DFT results

| formula | symmetry | case | theory | remark | result |
|---|---|---|---|---|---|
| Cu2CdSnTe3Se(110) slab | Cm | outermost layer half a layer of Cd, subsurface Te, from the bulk band edges | hybrid DFT (HSE06) | - | VBM depth below vacuum 5.20 eV |
| HfSiO4 | I41/amd | Si on Hf's site next to a vacancy of Hf | PBE0 | the host may rearrange around Si_Hf–v_Hf(+1); the host may rearrange around v_Hf(+1) | complex binding energy for Si_Hf× + Va_Hf• → (Si_Hf-Va_Hf)• (positive = bound) 1.94 eV |
| AgBiO3 | R-3 | (01-12) surface, ending in O over O and Ag | DFT (r2SCAN) | - | azimuthally averaged tensile surface stress 3.5 N/m |
| Ag2BeSiS4 | I-4 | S on Si's site | r²SCAN with HSE06 band edges | - | ZPL position for electron capture by a center of charge 0 1.85 eV; Franck-Condon shift dFC for capture of an electron by a center of charge 0 0.86 eV; emission maximum assuming radiative electron capture by a center of charge 0 0.99 eV; full width at half maximum of the emission band at 300 K for electron capture at charge 0 0.52 eV |
| NaGaCr2O8(11-2) slab | C2/m | outermost layer O, subsurface O, from the bulk band edges | DFT (r2SCAN) | - | EA 5.72 eV |
| SrBiSe2F(112) slab | P4/nmm | outermost layer SrSe, subsurface Bi, from the bulk band edges | r²SCAN+rVV10 | - | VBM depth below vacuum 4.76 eV |
| monoclinic ZrO2 | P21/c | Ba replacing Zr (Ba_Zr) | PBE0 | the host may rearrange around Ba_Zr(0) | metastable transition level ε(0/-1) measured from the VBM 2.11 eV |
| RhPSe | P213 | I on Se's site, in the growth that favours it most | r²SCAN with HSE06 band edges | further charges may be stable | E_form (EF at midgap) 2.48 eV |
| AgPdZr2F11 | C2/m | - | DFT (r2SCAN) | - | nearest-neighbour Zr–F distance 1.95 Å; nearest-neighbour Pd–F distance 2.17 Å; nearest-neighbour Ag–F distance 2.35 Å |
| HgInAsSe | R3m | Mg replacing In (Mg_In), at the defect's most favorable μ limit | r²SCAN+rVV10 with HSE06 band edges | - | E_form (EF at midgap) 1.66 eV |
| YbSn(100) slab | P4/mmm | outermost layer half a layer of Sn, subsurface Yb | DFT (r2SCAN) | - | E_vac − EF 4.46 eV |
| MAX-phase Nb2GaC(10-11) slab | - | outermost layer C, subsurface Ga and, on the other side, outermost layer Ga, subsurface Nb | DFT (r2SCAN) | - | γ_avg 2.31 J/m2; half the trace of the mean surface stress tensor (tensile positive) 1.3 N/m |